DFT results

Compound  Symmetry  Theory  Remark  Mixing energy relative to V3Sn and V3Al in the Pm-3n structure [meV per atom]
V12Al3Sn  Fm-3  SevenNet-l3i5 (machine-learned potential)  doubtful: the cell and its end members may not have kept one structure  -16.62